Compound  System  Method  Remark  d(H–Ge) at the TS (bond formed) [Å]  d(N–H) at the TS (bond cleaved) [Å]  Lower bound on the size of the imaginary frequency along the reaction coordinate at the TS [cm⁻¹]
Ge(001)-(2×1) with no spectator adsorbates around the reaction site  reaction NH* → N* + H* (decomposition of an adsorbed fragment; the group's H moves to a surface Ge atom that is bonded to its site) bridging neighbouring atoms of two dimers in one row (Ge and Ge), A = 2.56 nm² per surface cell  r2SCAN+rVV10  the surface rearranged as it relaxed  1.69  1.80  1076